First-principles data

[DFT-PBEsol] Ag5Mn (Amm2) (remark: not the ground state): density = 10.05 g/cm³, mean distance to the nearest neighbour = 2.814 Å, lattice constant a = 4.670 Å, lattice constant b = 2.859 Å, lattice constant c = 14.71 Å, mean distance from the Ag site to its 12 nearest neighbours = 2.853 Å
[DFT-r2SCAN] BaNbO6Sb (P312): density = 5.234 g/cm³, mean distance to the nearest neighbour = 2.074 Å, lattice constant a = 5.371 Å, lattice constant c = 5.690 Å, mean distance from the Nb site to its 6 nearest neighbours = 1.999 Å
[DFT-r2SCAN] Co2NiPd6 (Fmmm): density = 10.89 g/cm³, mean distance to the nearest neighbour = 2.610 Å, lattice constant a = 3.836 Å, lattice constant b = 11.23 Å, lattice constant c = 11.53 Å, mean distance from the Pd site to its 12 nearest neighbours = 2.718 Å
[DFT-PBEsol] AuFe2Pd3 (P4/mmm), spins alternating (100) planes: density = 12.34 g/cm³, mean distance to the nearest neighbour = 2.619 Å